compound & symmetry & system & method & remark & top optical phonon [cm⁻¹] \\
\hline
NaPuCO5 & P63/mmc & - & DFT-PBEsol & without LO-TO splitting & 1467 \\
AlCuNi & No. 74 & - & MACE-MPA-0 (machine-learned potential) & without LO-TO splitting & 532 \\
CrZn3 & No. 139 & - & PET-OMat-S (machine-learned potential) & without LO-TO splitting & 223 \\
strontium plumbate & No. 167 & - & DFT-PBEsol & without LO-TO splitting & 605 \\
NbS2 & - & sheet & DFT-PBEsol & without LO-TO splitting & 403 \\
BrI6K & No. 12 & - & SevenNet-l3i5+D3(BJ) (machine-learned potential) & without LO-TO splitting & 178 \\
MoNi2Rh & No. 123 & - & PET-OMat-S (machine-learned potential) & without LO-TO splitting & 225 \\
HfMn2P2 & No. 139 & - & SevenNet-0 (machine-learned potential) & without LO-TO splitting & 397 \\
Cu2Ge3 & P63/mmc & - & DFT-HSE06 & without LO-TO splitting & 223 \\
CuP2Ti6 & No. 189 & - & DFT-HSE06 & without LO-TO splitting & 383 \\
Hf2Sn & No. 139 & - & MACE-MPA-0 (machine-learned potential) & without LO-TO splitting & 120 \\
AlNb4Ti5 & No. 123 & - & PET-OMAD-S (machine-learned potential) & without LO-TO splitting & 288 \\
Ag4CoCu3 & No. 156 & - & EAM (force field) & without LO-TO splitting & 231 \\
Hg4MgS3Se2 & No. 160 & - & DFT-PBEsol & without LO-TO splitting & 340 \\
RbZnCrF6 & P312 & - & DFT-PBEsol & without LO-TO splitting & 527 \\
C18H10Cl2N2O4 & No. 14 & P = 4 GPa & r2SCAN+D3(BJ) & without LO-TO splitting & 3286 \\
PaRu2In & Fm-3m & - & PET-MAD-S 1.6 (machine-learned potential) & without LO-TO splitting & 164 \\
MgIr8 & I4/mmm & - & MACE-MPA-0 (machine-learned potential) & without LO-TO splitting & 318 \\
Cd2Hg3SnTe6 & No. 8 & - & PET-OMAD-S (machine-learned potential) & without LO-TO splitting & 125 \\
AgNi4Pt3 & No. 10 & - & EAM (force field) & without LO-TO splitting & 269 \\
CdHfN2 & No. 156 & - & PET-OMAD-S+D3(BJ) (machine-learned potential) & without LO-TO splitting & 680 \\
Hf2MoN5TiW & No. 44 & - & MACE-MPA-0 (machine-learned potential) & without LO-TO splitting & 534 \\
BaAg4Sn & F-43m & - & DFT-PBEsol & without LO-TO splitting & 190 \\
C7H9N & No. 15 & P = 3 GPa & PET-MAD-S 1.6+D3(BJ) (machine-learned potential) & without LO-TO splitting & 3174 \\